Simulation summary

| compound | space group | case | functional | remark | result |
|---|---|---|---|---|---|
| ZnSiF6 | R-3, #148 | neutral Si vacancy (V_Si), Si-rich conditions | r2SCAN+rVV10 | - | ΔE_f 20.2 eV |
| W5N6 | P6_3/mcm, #193 | - | DFT (r2SCAN) | - | atomic volume 11 Å³ per atom |
| ErAsTe | Pnma, #62 | - | hybrid DFT (HSE06) | 4f levels left out | computed minimum direct band gap 0.58 eV; computed E_g (with SOC) 0.49 eV |
| MoW7Rh16O48 | Fmmm, #69 | - | DFT (r2SCAN) | - | ΔE_f -1.5 eV/atom |